- CaCoF4 (P2/c): r²SCAN+U largest local moment 2.61 μB, saturation magnetization 0.00 T, ferromagnetic stabilization energy relative to the lowest competing magnetic order -4 meV per magnetic atom
- Cs3MnH5 (I4/mcm): r²SCAN largest local moment 3.44 μB, saturation magnetization 0.00 T, ferromagnetic stabilization energy relative to the lowest competing magnetic order -5 meV per magnetic atom
- SrMn2N2 (P-3m1): r²SCAN largest local moment 3.45 μB, saturation magnetization 0.00 T, ferromagnetic stabilization energy relative to the lowest competing magnetic order -619 meV per magnetic atom
- CaEu4N3 (R3m): r²SCAN (remark: the magnetic order is undecided) largest local moment 6.60 μB, saturation magnetization 0.00 T, absolute value of the spin polarization at E_F 0.0 %, ferromagnetic stabilization energy relative to the lowest competing magnetic order -1 meV per magnetic atom
- Gd5Mg2Ag10Cd3 (I4/mmm): r²SCAN largest local moment 7.22 μB, saturation magnetization 1.05 T, absolute value of the spin polarization at E_F 7 %, ferromagnetic stabilization energy relative to the lowest competing magnetic order 14 meV per magnetic atom
- NaCaMnO4 (Imma): r²SCAN+U largest local moment 1.54 μB, saturation magnetization 0.00 T, ferromagnetic stabilization energy relative to the lowest competing magnetic order -7 meV per magnetic atom
- Co4Fe5Ge3O16 (Cm): r²SCAN largest local moment 3.62 μB, saturation magnetization 0.00 T, ferromagnetic stabilization energy relative to the lowest competing magnetic order -84 meV per magnetic atom
- Mn3Ni2Al (P4/mmm): r²SCAN (remark: the magnetic order is undecided) largest local moment 3.84 μB, saturation magnetization 1.94 T, absolute value of the spin polarization at E_F 43 %, ferromagnetic stabilization energy relative to the lowest competing magnetic order 4 meV per magnetic atom
- ZrCr2H (C2/m): GGA-PBE largest local moment 0.56 μB, saturation magnetization 0.00 T, absolute value of the spin polarization at E_F 0.0 %, ferromagnetic stabilization energy relative to the lowest competing magnetic order -2 meV per magnetic atom
- Na3GdI6 (C2): r²SCAN+rVV10 (remark: the magnetic order is undecided) largest local moment 7.01 μB, saturation magnetization 0.22 T, ferromagnetic stabilization energy relative to the lowest competing magnetic order 0.0 meV per magnetic atom
- SrMnO(BO3) (Pnma): r²SCAN+U+rVV10 largest local moment 3.31 μB, saturation magnetization 0.00 T, ferromagnetic stabilization energy relative to the lowest competing magnetic order -1.2 meV per magnetic atom
- modified spinel dicobalt silicate: r²SCAN+U largest local moment 2.62 μB, saturation magnetization 0.00 T, ferromagnetic stabilization energy relative to the lowest competing magnetic order -11 meV per magnetic atom; vs experimental value: Co2SiO4 (olivine, Pnma): ordered moment = 3.86 μB (single crystal, for Co, 2.5 K, Co1 site (0,0,0), total moment, single-crystal neutron diffraction)